Cu (Fm3̄m, no. 225), atomic hydrogen adsorbed on the (111) surface, unreconstructed vicinal (557), A-type steps, 12.4 Å terraces, one H per 7.6 Å of step, H in an fcc site at the step, bound to 1 terrace and 2 step-foot Cu atoms by DFT (PBEsol) → Δz above the unrelaxed step-edge atoms -1.09 angstrom, lateral offset from the unrelaxed step edge toward the lower terrace 2.29 angstrom, closest H-Cu contact 1.70 angstrom